Calculations on Ag2CdGeSe4 in Pc (carriers: electrons) with HSE yield a least vertical distance from the electrons' band to the next, near its edge, in HSE06, up to 5 eV of 1.09 eV.

With r²SCAN, we obtain for ordered Ta0.5Nb1.5GaC in P3m1 a width of the hyperbolic range of photon energy of 0.00 eV, a chroma C* of 1, a lightness L* of 74, a redness a* of 0.00, a yellowness b* of -1 and a least plasma energy over polarisations of 2.84 eV.

Calculations on the ordered PdIn0.5Al0.5 (331) surface in Fm-3m with r²SCAN yield a surface energy of 1.14 J/m².

Calculations on La2CdN (lanthanum cadmium nitride) in Cmcm with r²SCAN yield a volume of 24.1 Å³ per atom.

With r2SCAN+rVV10, we obtain for Ba5Bi3F in I4/mcm a magnetic moment of 0.00 μB per atom.

Calculations on InAl2P3 (indium aluminum phosphide) in Cc with HSE yield a theoretical least direct gap of 2.51 eV.

With r2SCAN+U, we obtain for the SrLaFeSnO6 (111) surface in Pc a surface energy of 1.26 J/m².

Calculations on intermetallic LuSn2 in Cmcm with r²SCAN yield a shear modulus of 40 GPa and a Young's modulus of 101 GPa.

Calculations on AgGa3As2Se2 in C2 with HSE yield a theoretical band gap of 0.80 eV.

With r²SCAN, we obtain for Ga2VO4 (gallium vanadium oxide) in Imma a formation energy of -2.14 eV per atom.

Calculations on Sr6CdSn(BO3)6 in R-3 with r2SCANh yield an electronic permittivity of 2.99, a lowest optical vibration at Γ of 85 cm⁻¹ and a highest vibration at Γ, with the longitudinal shift of 1386 cm⁻¹.

With r²SCAN, we obtain for LiNiO2 in C2/m (remark: the magnetic order is undecided) a largest atomic moment of 0.84 μB, a magnetisation of 0.35 T, a size of the spin polarisation at Fermi level of 100 % and a lead of parallel spins over the best other order of 1 meV per magnetic atom.

Calculations on Sr2IrZnGe6 (strontium iridium zinc germanide) in P4mm with r²SCAN yield a volume of 20.7 Å³ per atom.

With HSE, we obtain for MgSc2Te4 (magnesium scandium telluride) in C2/m a theoretical least direct gap of 1.35 eV, a density of 5.10 g/cm³ and an energy above competing phases of 1 meV/atom.

Calculations on Mg2ZnAs2 in P3m1 with r2SCAN's bands fitted to HSE06's (with spin-orbit coupling) yield a band gap of the bands used, in HSE06 with spin-orbit coupling of 1.07 eV.

With r²SCAN, we obtain for Ti2GeH in I4/mcm a volume of 12.5 Å³ per atom.